Calculated properties

r2SCAN with HSE06 band edges predicts that vanadium substituting for Mg in Ca3MgO4 in Cmmm (in the growth limit that most favours this defect) (remark: Its formation energy is below zero at every Fermi level, so either the crystal takes up this defect in bulk, or a competing phase that would limit it isn't listed) has a formation energy in the +3 charge state with the Fermi level at the valence band maximum of -7.17 eV, a formation energy in the +2 charge state with the Fermi level at the valence band maximum of -5.74 eV, a formation energy in the +1 charge state with the Fermi level at the valence band maximum of -3.46 eV and a formation energy in the 0 charge state with the Fermi level at the valence band maximum of -0.25 eV.
r2SCAN predicts that BaAu2Ga2Sn in P-3m1 has a fraction of daylight transmitted by a 10-nm-thick film of 23 %.
r2SCAN predicts that recoil-free γ-ray resonance absorption by iridium-193 in HfIr2Au in P4/mmm has an iridium quadrupole splitting Δ of 1.32 mm/s, an electric field gradient (EFG) Vzz at iridium nuclei of 8.56 ×10²¹ V/m² and an EFG asymmetry parameter η at the Ir site of 0.14.
r2SCAN predicts that YSc2Ir in Cmcm has an electric field gradient (EFG) Vzz at iridium nuclei of -21.3 ×10²¹ V/m², an EFG asymmetry parameter η at the Ir site of 0.98, an absolute value of eQV_zz/h at the iridium nucleus of 420 MHz and a highest ν_NQR(Ir) of 242 MHz.
r2SCAN gives KAlP4O12 in C2/m (T = 600 K) a median mean free path of heat carriers of 1.5 nm and a median lifetime of heat-carrying phonons of 0.70 ps.
r2SCAN predicts that the 197Au Mössbauer spectrum of Pd4AgAu in P2/c has a gold quadrupole splitting Δ of 0.11 mm/s, an electric field gradient (EFG) Vzz at gold nuclei of 1.04 ×10²¹ V/m² and an EFG asymmetry parameter η at the Au site of 0.23.
r2SCAN gives SmRuGe in P4/nmm an energy of the lowest-lying plasmon of 15.42 eV and a hyperbolic bandwidth of 0.00 eV.
r2SCAN predicts that IrF3 in R-3c has an electric field gradient (EFG) Vzz at iridium nuclei of -3.32 ×10²¹ V/m², an EFG asymmetry parameter η at the Ir site of 0.00, an absolute value of eQV_zz/h at the iridium nucleus of 65.6 MHz and a highest ν_NQR(Ir) of 32.8 MHz.
r2SCAN predicts that MgPt4CuAl2 in R-3m has an absolute value of eQV_zz/h at the copper nucleus of 0.282 MHz and a highest ν_NQR(Cu) of 0.141 MHz.
r2SCAN + SOC gives TiCoRhIr in Pmmm an Ir orbital moment for magnetization along the a axis of 0.040 Bohr magnetons and an orbital magnetic moment of iridium with spins along the b axis of 0.033 Bohr magnetons.
r2SCAN with HSE06 band edges gives N substituting for O in Y6WO12 in R-3 (Wyckoff position 18f (0.04, 0.18, 0.89), at the chemical potential limit most favorable to the defect) a formation energy with the Fermi level at midgap of 1.76 eV.
r2SCAN gives Ca3Ir2Ga3 in Pnma an electric field gradient (EFG) Vzz at iridium nuclei of -13.0 ×10²¹ V/m², an EFG asymmetry parameter η at the Ir site of 0.55, an absolute value of eQV_zz/h at the iridium nucleus of 256 MHz and a highest ν_NQR(Ir) of 135 MHz.
HSE06 gives Ga substituting for Ge in ordered GeSe0.5S0.5 in Pmc21 (2b position, fractional coordinates 0.5, 0.36, 0.25) a (0/1+) charge transition level above the VBM of 0.53 eV, a (0/1+) charge transition level below the CBM of 1.02 eV, a (1-/0) charge transition level above the VBM of 0.55 eV and a (1-/0) charge transition level below the CBM of 1.00 eV.
r2SCAN gives MgRhPt2 in Cmmm an electric field gradient (EFG) Vzz at platinum nuclei of 10.4 ×10²¹ V/m² and an EFG asymmetry parameter η at the Pt site of 0.54.
G₀W₀@r2SCAN, plus r2SCAN's shift by spin-orbit coupling gives chalcopyrite CuInTe2 (cell and ions relaxed in r2SCAN+rVV10) a calculated Eg of 0.78 eV. Experimentally, it has a band gap of 0.95 eV (chalcopyrite, 298 K).
r2SCAN+rVV10 and r2SCAN gives I-Cu2WSe4 a hole-polaron mass m_pol of 0.98 mₑ.
r2SCAN + SOC gives CdZn4Se5 in R3m a Seebeck coefficient along a at zero doping and T = 600 K of -717 μV/K and a thermoelectric power of the undoped crystal parallel to the c axis at 600 K of -1143 μV/K.
r2SCAN gives recoil-free γ-ray resonance absorption by gold-197 in Pd2Ag9Au in P-1 a gold quadrupole splitting Δ of -0.77 mm/s, an electric field gradient (EFG) Vzz at gold nuclei of -7.17 ×10²¹ V/m² and an EFG asymmetry parameter η at the Au site of 0.20.
r2SCAN + SOC gives FeIr3 in Cmmm an orbital magnetic moment of iron with spins along the b axis of 0.069 Bohr magnetons and a Fe orbital moment for magnetization along the a axis of 0.116 Bohr magnetons.
r2SCAN gives recoil-free γ-ray resonance absorption by gold-197 in FeAuSn2 in P-3m1 a gold quadrupole splitting Δ of -2.31 mm/s, an electric field gradient (EFG) Vzz at gold nuclei of -21.7 ×10²¹ V/m² and an EFG asymmetry parameter η at the Au site of 0.10.
r2SCAN predicts that Na2HgS2 in Pbca has an electric field gradient (EFG) Vzz at mercury nuclei of -74.4 ×10²¹ V/m², an EFG asymmetry parameter η at the Hg site of 0.01, an absolute value of eQV_zz/h at the mercury nucleus of 696 MHz and a highest ν_NQR(Hg) of 348 MHz.
r2SCAN + SOC gives Mn3Sn2Ge in P6/mmm an orbital moment of Mn for c-axis magnetisation of 0.020 Bohr magnetons and a Mn orbital moment for magnetization along the a axis of 0.021 Bohr magnetons.
r2SCAN predicts that Ba3CdIrO6 in R-3c has an electric field gradient (EFG) Vzz at iridium nuclei of -27.2 ×10²¹ V/m², an EFG asymmetry parameter η at the Ir site of 0.23, an absolute value of eQV_zz/h at the iridium nucleus of 537 MHz and a highest ν_NQR(Ir) of 271 MHz.
r2SCAN + SOC gives MnFe2 in Cmcm an anisotropy constant K of 0.54 MJ/m³, an anisotropy energy E_ani of 0.044 meV per magnetic atom, a magnetocrystalline anisotropy field μ₀H_A of 0.49 T, a magnetic hardness parameter κ of 0.30 and a BH_max limit of 893 kJ/m³.